Calculated properties

[rev-vdW-DF2] reaction SiH3N(CH3)2* → N(CH3)2* + SiH3* on Ni-terminated δ-Ni2Si(100) (axes b < a < c) precovered with 2.9 CH2CHCH2 per nm², surface cell area 1.05 nm² (remark: the barrier may be too high, as the path starts above the reactants' lowest state; the layer rearranges into a higher form than its reference, and a lower one may exist): N-Si distance in the transition state (breaking bond) = 2.63 Å, magnitude of the transition state's imaginary frequency (rigid slab) = 92 cm-1, net Bader charge on the adsorbate in the transition state = -0.54 e, zero-point correction to the forward barrier = 0.04 eV